{"formula": "SrLaMgTaO6", "sg": "P21", "xc": "HSE06", "calculated electronic band gap [eV]": 5.9}
{"formula": "AgZnInTe₃", "sg": "I-42d", "xc": "HSE06", "calculated electronic band gap [eV]": 1.2}
{"formula": "GeSbSe₃", "sg": "P-31m", "xc": "HSE06+D3", "calculated electronic band gap [eV]": 0.4}
{"formula": "Sr₃ZnTa₂O₉", "sg": "P-3m1", "xc": "HSE06", "calculated electronic band gap [eV]": 5.0}